DFT results

We ran optB88-vdW on Se_Ti in 1T-titanium disulfide (P3̄m1, no. 164) (1 in 9) (remark: doubtful: it includes the strain energy of another functional's geometry) and found that its substitution energy is 5.19 eV.

When In substituting for Au (site 3 of 3) in Sr2Au4Ga3Al (C222) (1 in 12) is calculated with vdW-DF3-opt1 (remark: doubtful: it includes the strain energy of another functional's geometry), the substitution energy is 0.97 eV.